Calculated properties

We ran r2SCAN+U+rVV10 on (NH4)2Cu3(PO3F)4 (space group P21/c) and found that its highest spin moment in any atom-centred sphere is 0.77 μB, its avg. spin splitting (VBM − 1 eV to VBM) is 0.014 eV, its mean spin-splitting energy over the first 1 eV of the unoccupied bands is 0.003 eV and its ΔE (lowest non-altermagnetic order minus lowest altermagnetic order) is 0.0 meV per magnetic atom. We ran r2SCAN+U on Sr2ZrWO6 (space group P-1) and found that its formation enthalpy is -3.1 eV per atom. We ran r²SCAN on Ti2IrSi2 (space group P4/mbm) and found that its nearest-neighbour Si–Si distance is 2.36 Å, its distance between the nearest iridium and silicon atoms is 2.37 Å and its distance between the nearest titanium and silicon atoms is 2.60 Å. When Al(NH3)2I3 (space group C2/m) is calculated with r2SCAN+rVV10, the ΔE_hull is 32 meV per atom, the crystal binding energy relative to isolated atoms is 3.26 eV per atom, the density ρ is 3.58 g cm⁻³ and the formation enthalpy with spin-orbit coupling is -0.611 eV per atom. When NaCaRhH6 (space group F-43m) is calculated with r²SCAN, the cell volume per atom is 10 A^3/atom. We ran r²SCAN on Ca3Zn4Ga2 (space group C2/m) and found that its elastic constant C46 is -6.3 GPa. We ran r2SCAN shifted to the HSE06 gap on La7VO7Se5 (space group Cmcm) and found that its calculated absorption onset relative to the band gap is 0.17 eV, its direct-transition absorption onset at α = 10 × 10⁴ cm⁻¹ is 4.47 eV, its optical absorption coefficient for vertical transitions at a wavelength of 589 nm is 0.00 per μm and its theoretical maximum power conversion efficiency of a 0.5 μm thick solar cell from direct absorption is 6.9 %. When RbNd(CO3)2 (space group C2/c) is calculated with r2SCAN shifted to the HSE06 gap, the long-wavelength refractive index is 1.64, the electronic dielectric constant is 2.69, the index of refraction at 589 nm is 1.66, the long-wavelength Δn is 0.114, the birefringence at 589 nm is 0.119 and the νd is 58. We ran r²SCAN on SrIrAuGa2 (space group P4/nmm) and found that its elastic shear modulus is 21.1 GPa, its E is 59.1 GPa, its lateral contraction ratio ν is 0.40, its density ρ is 10.1 g cm⁻³, its bulk modulus is 98.4 GPa and its elastic anisotropy index Aᵁ is 1.9. When Th2PuO6 (space group P-3m1) is calculated with r2SCAN+U, the magnetic moment at the Pu site is 3.67 μB. We ran r²SCAN on AgRhS2 (space group P63/mmc) and found that its formation enthalpy is -0.5 eV per atom. When LiScGeSe3 (space group P21/m) is calculated with r2SCAN+rVV10, the effective mass of holes in the b direction is 0.75 m₀, the mh* (∥ c) is 1.1 m₀ and the hole effective mass perpendicular to the bc plane is 5.0 m₀.